First-principles data

## HF [Cmc2$_{1}$, no. 36]
r2SCAN results
optical permittivity ε$_{opt}$: 1.77
frequency of the softest optical mode at the Brillouin-zone center: 75 1/cm
highest phonon frequency at Γ with the non-analytical term correction: 3315 1/cm
average frequency ω$_{avg}$ of the polar lattice vibrations: 342 1/cm

## PdGeS [Pca2$_{1}$, no. 29]
r2SCAN results
optical permittivity ε$_{opt}$: 21.99
wavenumber of the softest optical phonon: 112 1/cm
highest phonon frequency at Γ with the non-analytical term correction: 354 1/cm
maximum principal refractive index n$_{max}$: 4.83
mean Born dynamical charge on Pd: -1.75 e

## Na2Ga2S3 [C2/m]
r2SCAN results
optical permittivity ε$_{opt}$: 4.82
frequency of the softest optical mode at the Brillouin-zone center: 79 1/cm
highest phonon frequency at Γ with the non-analytical term correction: 365 1/cm

## PaO(IO$_{4}$) [Pna2$_{1}$, no. 33]
r2SCAN results
optical permittivity ε$_{opt}$: 5.34
frequency of the softest optical mode at the Brillouin-zone center: 38 1/cm
highest phonon frequency at Γ with the non-analytical term correction: 803 1/cm
average frequency ω$_{avg}$ of the polar lattice vibrations: 115 1/cm
ionic contribution to the static dielectric constant: 34.8

## MgF$_{2}$ [I4$_{1}$/amd, no. 141]
r2SCAN results
optical permittivity ε$_{opt}$: 1.86
wavenumber of the softest optical phonon: 152 1/cm
highest phonon frequency at Γ with the non-analytical term correction: 632 1/cm
inverse effective dielectric constant (1/ε$_{∞}$ − 1/ε_0): 0.308
lab value: MgF2 (rutile, P42/mnm): electronic permittivity 1.91

## Na3Sc(BO3)2 [P-3m1]
r2SCAN results
optical permittivity ε$_{opt}$: 2.74
wavenumber of the softest optical phonon: -136 1/cm
highest phonon frequency at Γ with the non-analytical term correction: 1413 1/cm

## KI$_{2}$O$_{5}$F [Cm, no. 8]
r2SCAN results
optical permittivity ε$_{opt}$: 3.23

## BaTi$_{2}$SnO$_{6}$ [R3m, no. 160]
r2SCAN results
optical permittivity ε$_{opt}$: 6.04
frequency of the softest optical mode at the Brillouin-zone center: 63 1/cm
highest phonon frequency at Γ with the non-analytical term correction: 809 1/cm
average frequency ω$_{avg}$ of the polar lattice vibrations: 73 1/cm